Calculated properties

Within Meep, on r2SCAN with the gap of HSE06, As₆Ga₂In₄Sr₃ in P6₃mc, No. 186 (gap: HSE06, wavelength: 380, period: 104, width: 31, height: 156) is found to have a WGP ER (λ = 380 nm) of 52.0 dB and a wire-grid transmission for the passed polarisation at 380 nm of 57 %.